Task: estimate the DFT (r2SCAN) result for AgGe$_2$SbTe$_4$ (R$\bar{3}$m, No. 166).
Answer: mass density 6.62 g/cm³ and cohesive energy E$_c$ 2.82 eV per atom

Task: estimate the DFT (PBE) result for GdO$_3$H$_3$ (P6$_3$/m, No. 176).
Answer: mass density 5.33 g/cm³, signed distance to the hull of all other phases (positive above) 17 meV/atom and cohesive energy E$_c$ 4.74 eV per atom
Measurements on it find a density of 5.56 g/cm³.

Q: What does DFT (PBE) give for TiO$_2$(B) (C2/m, No. 12)?
A: The mass density is 3.63 g/cm³ and the cohesive energy E$_c$ is 6.90 eV per atom.
When TiO2 (C2/m) is measured, the density is 3.73 g/cm³ (TiO2(B), monoclinic). When TiO2 (phase not stated) is measured, the cohesive energy is 1913 kJ/mol, or 6.609 eV per atom (atomisation enthalpy at 298 K).

Q: What does DFT (r2SCAN) give for FeTl$_2$Se$_2$ (C2/m, No. 12)?
A: The mass density is 7.12 g/cm³, the signed distance to the hull of all other phases (positive above) is 21 meV/atom and the cohesive energy E$_c$ is 3.20 eV per atom.

Task: estimate the DFT (r2SCAN) result for Sr2NiH5 (I4mm).
Answer: mass density 3.85 g/cm³, signed distance to the hull of all other phases (positive above) 12 meV/atom and cohesive energy E$_c$ 3.02 eV per atom

Task: estimate the DFT (PBE) result for CrGaFeO$_6$ (I2$_1$2$_1$2$_1$, No. 24).
Answer: mass density 1.68 g/cm³ and cohesive energy E$_c$ 4.85 eV per atom

Task: estimate the DFT (r2SCAN) result for Mn3MoN4 (P-43m).
Answer: mass density 5.37 g/cm³ and cohesive energy E$_c$ 4.90 eV per atom

Q: What does r²SCAN+U give for LiNi2CrO4 (Imma)?
A: The mass density is 5.64 g/cm³ and the signed distance to the hull of all other phases (positive above) is 66 meV/atom.

Q: What does DFT (r2SCAN) give for CdCs$_2$I$_4$ (I$\bar{4}$2m, No. 121)?
A: The mass density is 4.14 g/cm³, the signed distance to the hull of all other phases (positive above) is 34 meV/atom and the cohesive energy E$_c$ is 2.40 eV per atom.

Q: What does r²SCAN+rVV10 give for HgRbCl$_3$ (Pm$\bar{3}$m, No. 221)?
A: The mass density is 4.51 g/cm³, the signed distance to the hull of all other phases (positive above) is 44 meV/atom and the cohesive energy E$_c$ is 2.53 eV per atom.

Q: What does DFT (r2SCAN) give for Pt$_{10}$K$_3$Ge$_6$ (Immm, No. 71)?
A: The mass density is 10.63 g/cm³, the signed distance to the hull of all other phases (positive above) is 40 meV/atom, the cohesive energy E$_c$ is 4.75 eV per atom and the density of states at the Fermi energy is 0.36 per eV per atom.

Q: What does r²SCAN+rVV10 give for RaRb$_4$As$_2$ (Pnma, No. 62)?
A: The mass density is 3.93 g/cm³, the signed distance to the hull of all other phases (positive above) is 39 meV/atom and the cohesive energy E$_c$ is 2.17 eV per atom.